Simulation summary

r2SCAN gives Ga₂MgSe₂STe in P1 a mean S–neighbor distance (3 nearest neighbors) of 2.360 Å.
PBEsol gives Zn₃Be₂Se₅ in R3m a softest optical mode frequency at q = 0 (negative if unstable) of 41.53 cm-1, a direction-averaged optical dielectric constant of 6.769, a static refractive index n(0) averaged over directions of 2.602 and a birefringence (n_e − n_o) of 0.031.
HSE06 gives orthorhombic SnWO₄ (under biaxial strain of +2.25% in the (100) plane) (remark: doubtful: two programs disagree under PBEsol) a computed E_g^dir of 2.555 eV. In the lab, unstrained SnWO4 (β, cubic, P213) shows a band gap of 2.6 eV.
PBEsol predicts that ordered Cd₀.₂Zn₀.₈Se in I-4m2 has a softest optical mode frequency at q = 0 (negative if unstable) of 40.78 cm-1.